DFT results

## bare monoclinic-phase HfO2 (001) substrate, F atom (in F5W; bonded to W, and to 2 Hf of the surface) of reacted WF6 (split into F5OW (with O from the slab, on Hf) and F (on Hf)), adsorbed at a surface density of 0.95 × 10¹⁴ per cm²
r2SCAN ΔSCF on r2SCAN+rVV10 geometries results
remark: not checked against measurements; the surface is metastable, as it has a lower form; other products may be lower
core-level F 1s binding-energy shift (relative to F bonded to W in gaseous WF6): -0.91 eV
initial-state part of the F 1s shift (relative to F bonded to W in gaseous WF6): 0.31 eV
final-state (screening) part of the F 1s shift (relative to F bonded to W in gaseous WF6): -1.22 eV

## Si3N4(0001) (β phase, NH2: 6.0 nm⁻², NH: 6.0 nm⁻²), F atom (bonded to Ti; one of 2 alike) of intact adsorbed TiF4, adsorbed at a surface density of 0.67 × 10¹⁴ per cm²
r2SCAN ΔSCF on r2SCAN+rVV10 geometries results
remark: not checked against measurements
core-level F 1s binding-energy shift (relative to F bonded to Ti in gaseous TiF4): -4.06 eV
initial-state part of the F 1s shift (relative to F bonded to Ti in gaseous TiF4): -2.67 eV
final-state (screening) part of the F 1s shift (relative to F bonded to Ti in gaseous TiF4): -1.39 eV

## OH-terminated amorphous Al2O3 (7.2 OH nm⁻²), F atom (bonded to Si, and to Al of the surface) of intact adsorbed SiMe3F, adsorbed at a surface density of 0.90 × 10¹⁴ per cm²
HSE06 ΔSCF on r2SCAN+rVV10 geometries results
remark: not checked against measurements; one small patch, and a learned potential made the glass; the surface is metastable, as it has a lower form
core-level F 1s binding-energy shift (relative to F bonded to Si in gaseous SiMe3F): 0.82 eV

## p(2×1)-O/Mo(110) (0.5 ML, threefold hollow), F atom (bonded to 3 Mo of the surface) of reacted SiF4 (split into F3Si (on O) and F (on Mo)), adsorbed at a surface density of 0.89 × 10¹⁴ per cm²
PBEsol ΔSCF on r2SCAN+rVV10 geometries results
remark: not checked against measurements; other products may be lower
core-level F 1s binding-energy shift (relative to F bonded to Si in gaseous SiF4, after adding the adsorbate-free surface's work function): -4.94 eV

## clean a-InGaZnO4 slab, F atom (in a molecule with no bond to the surface; bonded to H; donating an H bond to O) of intact adsorbed HF, adsorbed at a surface density of 0.86 × 10¹⁴ per cm²
r2SCAN ΔSCF on r2SCAN+rVV10 geometries results
remark: not checked against measurements; one small patch, and a learned potential made the glass; at best metastable, as a reacted form is lower
core-level F 1s binding-energy shift (relative to F bonded to H in gaseous HF): -3.52 eV
initial-state part of the F 1s shift (relative to F bonded to H in gaseous HF): -0.09 eV
final-state (screening) part of the F 1s shift (relative to F bonded to H in gaseous HF): -3.43 eV

## clean (110)-oriented NiAl surface, F atom (in CF2; bonded to C; one of 2 alike) of reacted CF3 (split into CF2 (on Ni) and F (on Al)), adsorbed at a surface density of 1.08 × 10¹⁴ per cm²
RPBE ΔSCF on r2SCAN+rVV10 geometries results
remark: not checked against measurements; other products may be lower
core-level F 1s binding-energy shift (relative to F bonded to H in gaseous HF, after adding the adsorbate-free surface's work function): -2.86 eV

## bare NiSi(010), in the setting Pnma, whose b is the shortest axis, F atom (in F3S; bonded to S; one of 3 alike) of reacted SF6 (split into F3S (on Ni) and 3 × F (on Si)), coverage 0.89 per nm²
PBEsol ΔSCF on r2SCAN+rVV10 geometries results
remark: not checked against measurements; the thin slab distorts; the surface is metastable, as it has a lower form; other products may be lower
core-level F 1s binding-energy shift (relative to F bonded to S in gaseous SF6, after adding the adsorbate-free surface's work function): -3.62 eV

## clean Si(100)-p(2×2) with buckled dimers, F atom (bonded to Si of the surface; F-surface Si 1.58 Å; one of 2 alike) of reacted NF3 (split into N (on Si) and 3 × F (on Si)), adsorbed at a surface density of 0.85 × 10¹⁴ per cm²
HSE06 ΔSCF on r2SCAN+rVV10 geometries results
remark: not checked against measurements; other products may be lower
core-level F 1s binding-energy shift (relative to F bonded to N in gaseous NF3): -3.67 eV

## clean Ru(0001), F atom (in F3W; bonded to W) of the adsorbed product of the step WF4* → WF3* + F* (earlier: WF6 dissociates at its bond to F, then the fragment gives F to the face), adsorbed at a surface density of 0.99 × 10¹⁴ per cm²
RPBE ΔSCF on r2SCAN+rVV10 geometries results
remark: not checked against measurements; the product may have lower forms
core-level F 1s binding-energy shift (relative to F bonded to W in gaseous WF6, after adding the adsorbate-free surface's work function): -4.66 eV

## quartz (SiO2) (#154), S–F defect pair (S_O–F_O), charge -1, atom: F with 1 Si at 1.68 Å, part of the defect
PBEsol ΔSCF on r2SCAN geometries results
remark: such values missed their lab check, which had only other elements
core-level F 1s binding-energy shift (relative to F on O's site at charge +1): -6.38 eV

## bare monoclinic-phase ZrO2 (-111) substrate, F atom (bonded to C, and to Zr of the surface) of intact adsorbed hexafluoroacetylacetone (enol), adsorbed at a surface density of 0.75 × 10¹⁴ per cm²
HSE06 ΔSCF on r2SCAN+rVV10 geometries results
remark: not checked against measurements; at best metastable, as a reacted form is lower
core-level F 1s binding-energy shift (relative to F bonded to C in gaseous Hhfac, 1.35 Å from its heavy neighbour): -1.70 eV

## Ir(111)-(2×2) with 0.25 ML of O in fcc sites, F atom (bonded to N; one of 3 alike) of intact adsorbed NF3, adsorbed at a surface density of 0.98 × 10¹⁴ per cm²
PBEsol ΔSCF on r2SCAN+rVV10 geometries results
remark: not checked against measurements; at best metastable, as a reacted form is lower
core-level F 1s binding-energy shift (relative to F bonded to N in gaseous NF3, after adding the adsorbate-free surface's work function): -3.20 eV

## bare Rh(111), F atom (bonded to 3 Rh of the surface) of reacted SF6 (split into F3S (on Rh) and 3 × F (on Rh)), coverage 1.01 per nm²
r2SCAN ΔSCF on r2SCAN+rVV10 geometries results
remark: not checked against measurements; other products may be lower
core-level F 1s binding-energy shift (relative to F bonded to S in gaseous SF6, after adding the adsorbate-free surface's work function): -7.05 eV
initial-state part of the F 1s shift (relative to F bonded to S in gaseous SF6, after adding the adsorbate-free surface's work function): -2.27 eV
final-state (screening) part of the F 1s shift (relative to F bonded to S in gaseous SF6, after adding the adsorbate-free surface's work function): -4.78 eV

## Si0.5Ge0.5(100)-(2×1), with one H on each dimer atom, F atom (bonded to Si of the surface; one of 2 alike) of reacted F2 (split into 2 × F (on Si)), coverage 0.82 per nm²
PBEsol ΔSCF on r2SCAN+rVV10 geometries results
remark: not checked against measurements; one random arrangement of the alloy; other products may be lower
core-level F 1s binding-energy shift (relative to F bonded to F in gaseous F2): -6.21 eV

## clean Cu(111), F atom (bonded to 3 Cu of the surface) of adsorbed atomic F, adsorbed at a surface density of 1.14 × 10¹⁴ per cm²
r2SCAN ΔSCF on r2SCAN+rVV10 geometries results
remark: not checked against measurements
core-level F 1s binding-energy shift (relative to F bonded to H in gaseous HF, after adding the adsorbate-free surface's work function): -6.40 eV
initial-state part of the F 1s shift (relative to F bonded to H in gaseous HF, after adding the adsorbate-free surface's work function): -0.62 eV
final-state (screening) part of the F 1s shift (relative to F bonded to H in gaseous HF, after adding the adsorbate-free surface's work function): -5.78 eV

## diamond-cubic Ge (#227), F–P defect pair (F_i–P_Ge), at the measured lattice, charge 0, atom: F with 4 Ge at 2.06 to 2.52 Å, part of the defect
r2SCAN ΔSCF results
remark: such values missed their lab check, which had only other elements; one k-point can split like atoms by about 0.3 eV
core-level F 1s binding-energy shift (relative to interstitial F at charge -1): 0.82 eV
initial-state part of the F 1s shift (relative to interstitial F at charge -1): 0.73 eV
final-state (screening) part of the F 1s shift (relative to interstitial F at charge -1): 0.09 eV